Y2Ni3PCl [R3m], ε_[0001] = -1%, uniaxial; DFT-PBE; density of states within about 0.2 eV of the Fermi level 0.508 states/eV per atom; energy relative to the unstrained cell 0.218 meV/atom; uniaxial stress, positive in tension -0.328 GPa
NbWN2Cl2 [Cm], -2.4% (100) biaxial strain; vdW-DF-C09; density of states within about 0.2 eV of the Fermi level 0.326 states/eV per atom; energy relative to the unstrained cell 22.46 meV/atom; mean in-plane stress, positive in tension -10.69 GPa
Fe3NiB2 [Fmm2]; DFT-PBE; density of states within about 0.2 eV of the Fermi level 0.585 states/eV per atom; spin polarisation near the Fermi level -13.19 %; largest spin moment on one atom 2.165 μB
Nb2WCN2 [P3m1], ε_[0001] = +1.6%, uniaxial; DFT-PBE; density of states within about 0.2 eV of the Fermi level 0.160 states/eV per atom; energy relative to the unstrained cell 5.878 meV/atom; uniaxial stress, positive in tension 11.17 GPa
ScNbMnCo [P4mm], same cell size and shape as ScVMnCo; DFT-PBE (remark: doubtful); density of states within about 0.2 eV of the Fermi level 0.402 states/eV per atom
ordered W0.75Mo0.25 [P2/m], ε_[100] = +1.5%, uniaxial; DFT-PBE; density of states within about 0.2 eV of the Fermi level 0.491 states/eV per atom
VSnSe2S2 [P3m1], -4.5% [1-100] uniaxial strain, lateral dimensions fixed; PBE+D3(BJ); density of states within about 0.2 eV of the Fermi level 0.303 states/eV per atom; spin polarisation near the Fermi level 64.85 %; largest spin moment on one atom 1.142 μB; energy relative to the unstrained cell 16.91 meV/atom; uniaxial stress, positive in tension -5.821 GPa
PdSe (palladium(II) selenide) [P63mc]; SCAN; density of states within about 0.2 eV of the Fermi level 0.842 states/eV per atom; mean Fermi velocity 4.822 10⁵ m/s
B2NSb [R3m]; DFT-PBEsol; density of states within about 0.2 eV of the Fermi level 0.206 states/eV per atom; mean Fermi velocity 4.847 10⁵ m/s
Ni2ZnGe [Fm-3m]; DFT-r2SCAN; density of states within about 0.2 eV of the Fermi level 0.443 states/eV per atom; mean Fermi velocity 6.852 10⁵ m/s
LiRhSc2 [Fm-3m]; DFT-r2SCAN; density of states within about 0.2 eV of the Fermi level 0.603 states/eV per atom; mean Fermi velocity 4.128 10⁵ m/s; shear modulus (Hill average) 27.64 GPa; Young's modulus (Hill average) 75.21 GPa; elastic constant C11 145.9 GPa; elastic constant C12 62.19 GPa
Fe2CoNi5 [Pmmm], -2.4% biaxial strain in the (100) plane; WC; density of states within about 0.2 eV of the Fermi level 0.651 states/eV per atom; spin polarisation near the Fermi level -55.98 %; largest spin moment on one atom 2.720 μB